Computed values

rhombohedral Au$_{2}$GeSb (R3m, rhombohedral) by GGA-PBEsol → ρ 11.49 g/cm3, avg. NN distance r$_{NN}$ 2.722 Å, cell parameter a 3.961 Å, cell parameter along the c axis 18.77 Å, mean bond length between the Ge site and its 6 nearest neighbours 2.690 Å
NaBiS2 (I41/amd) by GGA-PBEsol → ρ 5.369 g/cm3, avg. NN distance r$_{NN}$ 2.807 Å, cell parameter a 5.611 Å, cell parameter along the c axis 11.64 Å, mean bond length between the Bi site and its 2 nearest neighbours 2.807 Å